Simulation summary

| Compound | Symmetry | Case | Functional | Remark | Electron effective mass m* [m_e] |
|---|---|---|---|---|---|
| Sc2MgTe4 | Ama2 | - | LDA | doubtful | 1.95 |
| C12H8AuN5O3 | C2 | - | HSE06+D3(BJ) | - | 3.27 |
| ZnAuAgSiS4 | I-4 | +2% (001) biaxial strain, out-of-plane dimension fixed | GLLB-SC | - | 0.19 |
| NaLiGe2Cl6 | R3 | - | vdW-DF2 | - | 0.99 |
| Sn3Hf2S4Se6 | P3m1 | +0.75% isotropic strain within the (0001) plane | rev-vdW-DF2 | - | 0.54 |
| CuAlTe2 | P42/m | - | HSE06 | - | 0.69 |
| oxammite (C2H10N2O5) | - | - | LDA | - | 1.77 |
| C10F4N4S4 | P21/c | on the lattice of C10H4N4S4 | rVV10 | - | 2.32 |